Calculated properties

According to LAK on r²SCAN geometries, an In atom (with a share of the trapped electrons; neighbours O at 2.08, 2.23, 2.24 and 2.28 Å; nearest metal In at 2.78 Å; 2.01 Å from the defect) at an O vacancy holding one H (charge -1; as H on metal; the missing O was bonded to 3 In and 1 Zn; nearest metals In at 2.0 Å, In at 2.1 Å, Zn at 2.3 Å, In at 2.5 Å and Zn at 3.3 Å) in a-InGaZnO (In:Ga:Zn = 2:1:1) (remark: such values missed their lab check, which had only other elements; a learned potential made the glass; it may ionize in a larger cell; metals trap two of the electrons, and in HSE06 such forms are almost never as stable as charge +1; includes a lasting rearrangement of the glass) has a quadrupole coupling C_Q of ¹¹⁵In of 231 MHz and a field-gradient asymmetry η of 0.79.
According to LAK on r²SCAN geometries, an In atom (bonded to 6 O at 2.10 to 2.53 Å) in amorphous In-Ga-Zn oxide (In:Ga:Zn = 5:1:6) (defect-free, quenched sample 3) (remark: such values missed their lab check, which had only other elements; a learned potential made the glass) has a quadrupole coupling C_Q of ¹¹⁵In of 301 MHz.
According to LAK on r²SCAN geometries, an In atom (bonded to 5 O at 2.03 to 2.21 Å) in indium zinc oxide (amorphous, 1 In per 1 Zn) (quenched sample no. 2, free of defects) (remark: such values missed their lab check, which had only other elements; a learned potential made the glass; the sign means little, as η is near 1) has a quadrupole coupling C_Q of ¹¹⁵In of 197 MHz.
According to LAK on r²SCAN geometries, an In atom (bonded to 4 O and 1 H; to 5 O without the defect; 2.00 Å from the defect) at interstitial H (charge -1; as H on metal; nearest metals Ga at 1.8 Å, In at 2.0 Å, Zn at 2.3 Å, Ga at 2.9 Å and In at 3.2 Å) in InGaZnO4 in the amorphous state (remark: such values missed their lab check, which had only other elements; a learned potential made the glass; usually not the lowest form at this charge; includes a lasting rearrangement of the glass) has a quadrupole coupling C_Q of ¹¹⁵In of 282 MHz.
At the HSE06 on r²SCAN geometries level, an In atom (bonded to 5 O; to 6 O without the defect; 2.59 Å from the defect) at an O vacancy (charge 0; the missing O was bonded to 2 In and 2 Zn; nearest metals In at 1.5 Å, Zn at 1.9 Å, In at 2.6 Å, Zn at 3.0 Å and Zn at 3.0 Å) in indium zinc oxide (amorphous, 1 In per 2 Zn) (remark: such values missed their lab check, which had only other elements; a learned potential made the glass) shows a quadrupole coupling C_Q of ¹¹⁵In of -277 MHz.
At the r2SCAN level, an In atom (bonded to 6 O at 2.08 to 2.44 Å) in a-InGaZnO (In:Ga:Zn = 1:2:1) (quenched sample no. 2, free of defects) (remark: such values missed their lab check, which had only other elements; a learned potential made the glass) shows a quadrupole coupling C_Q of ¹¹⁵In of 173 MHz and a field-gradient asymmetry η of 0.26.
According to r2SCAN, an In atom (bonded to 5 O; 3.83 Å from the defect) at an O vacancy holding two H (charge +2; as one H on metal and a hydroxyl; the missing O was bonded to 3 In and 1 Zn; nearest metals Zn at 1.9 Å, In at 2.0 Å, In at 2.3 Å, In at 2.9 Å and Zn at 3.7 Å) in a-InGaZnO (In:Ga:Zn = 1:1:2) (remark: such values missed their lab check, which had only other elements; a learned potential made the glass) has a quadrupole coupling C_Q of ¹¹⁵In of 179 MHz and a field-gradient asymmetry η of 0.62.
According to LAK on r²SCAN geometries, an In atom (bonded to 5 O at 2.07 to 2.21 Å) in In2O3 in the amorphous state (quenched sample no. 1, free of defects) (remark: such values missed their lab check, which had only other elements; a learned potential made the glass) has a quadrupole coupling C_Q of ¹¹⁵In of 145 MHz.
According to LAK on r²SCAN geometries, an In atom (bonded to 5 O; 3.67 Å from the defect) at an O vacancy holding one H (charge +1; as H on metal; the missing O was bonded to 3 In and 1 Zn; nearest metals In at 2.0 Å, In at 2.2 Å, Zn at 2.2 Å, In at 2.7 Å and In at 3.5 Å) in amorphous In-Ga-Zn oxide (In:Ga:Zn = 5:1:3) (remark: such values missed their lab check, which had only other elements; a learned potential made the glass) has a quadrupole coupling C_Q of ¹¹⁵In of -158 MHz.
At the LAK on r²SCAN geometries level, an In atom (bonded to 5 O; to 6 O without the defect; 2.17 Å from the defect) at an O vacancy (charge +2; the missing O was bonded to 3 In and 1 Zn; nearest metals In at 2.0 Å, In at 2.2 Å, In at 2.6 Å, Zn at 2.8 Å and Zn at 2.9 Å) in indium zinc oxide (amorphous, 1 In per 3 Zn) (remark: such values missed their lab check, which had only other elements; a learned potential made the glass; includes a lasting rearrangement of the glass) shows a quadrupole coupling C_Q of ¹¹⁵In of 145 MHz.
At the HSE06 on r²SCAN geometries level, an In atom (bonded to 5 O; 3.22 Å from the defect) at an O vacancy holding one H (charge -1; as H on metal; the missing O was bonded to 4 In; nearest metals In at 2.2 Å, In at 2.4 Å, In at 2.5 Å, In at 2.6 Å and In at 2.6 Å) in amorphous In-Ga-Zn oxide (In:Ga:Zn = 10:1:1) (remark: such values missed their lab check, which had only other elements; a learned potential made the glass; it may ionize in a larger cell; metals trap two of the electrons, and in HSE06 such forms are almost never as stable as charge +1) shows a quadrupole coupling C_Q of ¹¹⁵In of 394 MHz.
At the LAK on r²SCAN geometries level, an In atom (bonded to 6 O; 3.78 Å from the defect) (the higher in coupling of 2 such) at an O vacancy holding two H (charge +2; as one H on metal and a hydroxyl; the missing O was bonded to 2 In, 1 Ga and 1 Zn; nearest metals In at 1.6 Å, Ga at 2.4 Å, In at 2.5 Å, Zn at 2.8 Å and In at 3.7 Å) in amorphous In-Ga-Zn oxide (In:Ga:Zn = 4:1:1) (remark: such values missed their lab check, which had only other elements; a learned potential made the glass) shows a quadrupole coupling C_Q of ¹¹⁵In of 348 MHz.
According to LAK on r²SCAN geometries, an In atom (bonded to 5 O at 2.10 to 2.23 Å) in indium zinc oxide (amorphous, 1 In per 5 Zn) (quenched sample no. 2, free of defects) (remark: such values missed their lab check, which had only other elements; a learned potential made the glass) has a quadrupole coupling C_Q of ¹¹⁵In of 166 MHz.
According to LAK on r²SCAN geometries, an In atom (bonded to 5 O; 2.29 Å from the defect) at an O vacancy (charge +2; the missing O was bonded to 1 In and 2 Ga; nearest metals Ga at 2.1 Å, In at 2.3 Å, Ga at 2.8 Å, In at 3.4 Å and Ga at 3.4 Å) in indium gallium oxide (amorphous, 3 In per 1 Ga) (remark: such values missed their lab check, which had only other elements; a learned potential made the glass; includes a lasting rearrangement of the glass) has a quadrupole coupling C_Q of ¹¹⁵In of 183 MHz.
According to HSE06 on r²SCAN geometries, an In atom (bonded to 5 O; 3.68 Å from the defect) at an O vacancy (charge 0; the missing O was bonded to 4 In; nearest metals In at 1.7 Å, In at 2.1 Å, In at 2.2 Å, In at 2.4 Å and Ga at 3.4 Å) in a-InGaZnO (In:Ga:Zn = 3:1:2) (remark: such values missed their lab check, which had only other elements; a learned potential made the glass; includes a lasting rearrangement of the glass) has a quadrupole coupling C_Q of ¹¹⁵In of 141 MHz.
According to LAK on r²SCAN geometries, an In atom (bonded to 6 O; 2.77 Å from the defect) at interstitial H (charge -1; as a hydroxyl; nearest metals Ga at 2.3 Å, Ga at 2.4 Å, Ga at 2.5 Å, In at 2.5 Å and In at 2.8 Å) in a-InGaZnO (In:Ga:Zn = 2:3:1) (remark: such values missed their lab check, which had only other elements; a learned potential made the glass; it may ionize in a larger cell; metals trap two of the electrons, and in HSE06 such forms are almost never as stable as charge +1) has a quadrupole coupling C_Q of ¹¹⁵In of -93 MHz.
According to LAK on r²SCAN geometries, an In atom (bonded to 6 O at 2.13 to 2.39 Å) in amorphous In-Zn oxide (In:Zn = 5:1) (defect-free, quenched sample 2) (remark: such values missed their lab check, which had only other elements; a learned potential made the glass) has a quadrupole coupling C_Q of ¹¹⁵In of 221 MHz.
At the LAK on r²SCAN geometries level, an In atom (bonded to 5 O and 1 H; to 6 O without the defect; 1.85 Å from the defect) at an O vacancy holding one H (charge -1; as H on metal; the missing O was bonded to 2 In and 2 Zn; nearest metals Ga at 1.6 Å, In at 1.6 Å, Zn at 2.1 Å, Ga at 3.2 Å and Zn at 3.4 Å) in a-InGaZnO (In:Ga:Zn = 3:1:1) (remark: such values missed their lab check, which had only other elements; a learned potential made the glass; it may ionize in a larger cell; metals trap two of the electrons, and in HSE06 such forms are almost never as stable as charge +1) shows a quadrupole coupling C_Q of ¹¹⁵In of -133 MHz.
At the HSE06 on r²SCAN geometries level, an In atom (bonded to 6 O; 3.99 Å from the defect) at an O vacancy (charge +2; the missing O was bonded to 3 In and 1 Ga; nearest metals In at 2.0 Å, In at 2.4 Å, In at 2.7 Å, Ga at 2.9 Å and In at 3.2 Å) in a-InGaZnO (In:Ga:Zn = 4:2:3) (remark: such values missed their lab check, which had only other elements; a learned potential made the glass) shows a quadrupole coupling C_Q of ¹¹⁵In of -135 MHz.
According to r2SCAN, an In atom (bonded to 6 O; 3.53 Å from the defect) at an O vacancy holding one H (charge -1; as H on metal; the missing O was bonded to 1 In and 2 Ga; nearest metals Ga at 1.5 Å, Ga at 1.7 Å, In at 2.7 Å, Zn at 3.1 Å and In at 3.5 Å) in a-InGaZnO (In:Ga:Zn = 1:3:2) (remark: such values missed their lab check, which had only other elements; a learned potential made the glass; metals trap two of the electrons, and in HSE06 such forms are almost never as stable as charge +1) has a quadrupole coupling C_Q of ¹¹⁵In of 99 MHz and a field-gradient asymmetry η of 0.17.
At the HSE06 on r²SCAN geometries level, an In atom (bonded to 6 O at 2.08 to 2.42 Å) in amorphous In-Ga-Zn oxide (In:Ga:Zn = 3:2:1) (defect-free, quenched sample 1) (remark: such values missed their lab check, which had only other elements; a learned potential made the glass) shows a quadrupole coupling C_Q of ¹¹⁵In of -176 MHz.